Compound; Case; Functional; Remark; C_Q(¹¹⁵In) [MHz]
amorphous In-Ga-Zn oxide (In:Ga:Zn = 2:1:1); "In atom (bonded to 5 O; 3.13 Å from the defect) at interstitial H (charge -1; as a hydroxyl; nearest metals In at 2.5 Å, In at 2.7 Å, Zn at 2.8 Å, Zn at 2.8 Å and In at 2.9 Å)"; LAK on r2SCAN geometries; "such values missed their lab check, which had only other elements; a learned potential made the glass; the structure isn't a minimum in HSE06; metals trap two of the electrons, and in HSE06 such forms are almost never as stable as charge +1; includes a lasting rearrangement of the glass; the sign means little, as η is near 1"; 214
amorphous form of In₂O₃; "In atom (bonded to 5 O; 3.28 Å from the defect) at an O vacancy holding one H (charge -1; as H on metal; the missing O was bonded to 3 In; nearest metals In at 2.1 Å, In at 2.4 Å, In at 2.5 Å, In at 3.2 Å and In at 3.6 Å)"; LAK on r2SCAN geometries; "such values missed their lab check, which had only other elements; a learned potential made the glass; it may ionize in a larger cell; metals trap two of the electrons, and in HSE06 such forms are almost never as stable as charge +1; includes a lasting rearrangement of the glass"; -135
reduced-density amorphous InGaZnO₄ (ρ = 5.53 g cm⁻³); In atom (bonded to 6 O at 2.16 to 2.32 Å), defect-free, melt-quenched sample 2; HSE06 on r2SCAN geometries; "such values missed their lab check, which had only other elements; a learned potential made the glass"; 126
amorphous In-Ga oxide (In:Ga = 3:1); "In atom (bonded to 6 O; 3.69 Å from the defect) at an O vacancy holding two H (charge +2; as one H on metal and a hydroxyl; the missing O was bonded to 3 In; nearest metals In at 1.8 Å, In at 2.2 Å, In at 2.3 Å, In at 3.7 Å and In at 3.7 Å)"; LAK on r2SCAN geometries; "such values missed their lab check, which had only other elements; a learned potential made the glass"; -253